DFT results

| formula | space group | method | remark | Lu s-state weight in the summed PDOS at E_F [%] | Lu d-state weight in the summed PDOS at E_F [%] | Ni s-state weight in the summed PDOS at E_F [%] | percentage Ni p character of the projected density of states at the Fermi level [%] | Ni d-state weight in the summed PDOS at E_F [%] | B s-state weight in the summed PDOS at E_F [%] |
|---|---|---|---|---|---|---|---|---|---|
| LuNi₄B | P6/mmm, No. 191 | r²SCAN | not checked against measurements | 4 | 11 | 6 | 4 | 63 | 1 |